Simulation summary

LaRh2GaGe (I4mm, no. 107) by HSE06 → D(E) averaged from about 0.4 eV below to about 0.4 eV above E_F 0.382 states/eV per atom
Ta2Pd (Fmmm, no. 69), Nb-on-Ta substitution (Nb_Ta), 1 in 18 by r²SCAN → D(E) averaged from about 0.4 eV below to about 0.4 eV above E_F 0.745 states/eV per atom